{"compound": "orthorhombic PtSi", "system": "(100)-plane biaxial strain: +1.5%", "method": "mBEEF", "density of states within about 0.2 eV of the Fermi level [states/eV per atom]": 0.227, "energy relative to the unstrained cell [meV/atom]": 6.604, "mean in-plane stress, positive in tension [GPa]": 4.691}
{"compound": "triclinic Zr2Hf4Mg3", "space_group": "P-1", "system": "at 3 GPa", "method": "r2SCAN meta-GGA", "density of states within about 0.2 eV of the Fermi level [states/eV per atom]": 0.491}
{"compound": "orthorhombic PdZr2Si2", "space_group": "Immm", "method": "mBEEF", "density of states within about 0.2 eV of the Fermi level [states/eV per atom]": 0.570}
{"compound": "cubic InPd2Gd", "space_group": "Fm-3m", "system": "(001) plane strained biaxially by +2%, remaining dimensions unchanged", "method": "PBEsol+U+SOC", "density of states within about 0.2 eV of the Fermi level [states/eV per atom]": 0.582, "largest spin moment on one atom [μB]": 6.883, "largest orbital moment on one atom, in size [μB]": 0.002}
{"compound": "Au5Ag", "space_group": "P-6m2", "method": "HSE06 hybrid DFT", "density of states within about 0.2 eV of the Fermi level [states/eV per atom]": 0.258}
{"compound": "tetragonal CuNb", "space_group": "P4/mmm", "method": "vdW-DF3-opt2", "density of states within about 0.2 eV of the Fermi level [states/eV per atom]": 0.877, "mean Fermi velocity [10⁵ m/s]": 5.052}
{"compound": "tetragonal NbZrN2", "space_group": "P4/mmm", "system": "under +1.12% shear between [110] and [001]", "method": "DFT-LDA", "density of states within about 0.2 eV of the Fermi level [states/eV per atom]": 0.438, "mean Fermi velocity [10⁵ m/s]": 8.459, "energy relative to the unstrained cell [meV/atom]": 0.394, "shear stress [GPa]": 1.135}
{"compound": "monoclinic RhTeS2", "space_group": "C2/m", "system": "(001)-plane biaxial strain: +1.6%", "method": "r2SCAN+SOC", "density of states within about 0.2 eV of the Fermi level [states/eV per atom]": 0.309, "mean Fermi velocity [10⁵ m/s]": 5.745, "energy relative to the unstrained cell [meV/atom]": 5.927, "mean in-plane stress, positive in tension [GPa]": 2.700}
{"compound": "tetragonal InAlCa", "space_group": "I4/mmm", "method": "DFT (PBEsol)", "density of states within about 0.2 eV of the Fermi level [states/eV per atom]": 0.510, "shear modulus (Hill average) [GPa]": 26.36, "Young's modulus (Hill average) [GPa]": 66.11, "elastic constant C11 [GPa]": 75.54, "elastic constant C12 [GPa]": 28.42, "elastic constant C13 [GPa]": 27.59}
{"compound": "hexagonal Co2NiSiGe", "space_group": "P-6m2", "system": "at 6 GPa", "method": "DFT-LDA", "density of states within about 0.2 eV of the Fermi level [states/eV per atom]": 0.822}
{"compound": "MgAg2Cu", "space_group": "I4/mmm", "method": "HSE12s", "density of states within about 0.2 eV of the Fermi level [states/eV per atom]": 0.249, "mean Fermi velocity [10⁵ m/s]": 14.77, "shear modulus (Hill average) [GPa]": 26.38, "Young's modulus (Hill average) [GPa]": 71.00, "elastic constant C11 [GPa]": 95.37, "elastic constant C12 [GPa]": 67.17}
{"compound": "MgCuZn2", "space_group": "I4/mmm", "method": "BEEF-vdW", "density of states within about 0.2 eV of the Fermi level [states/eV per atom]": 0.305, "mean Fermi velocity [10⁵ m/s]": 9.898}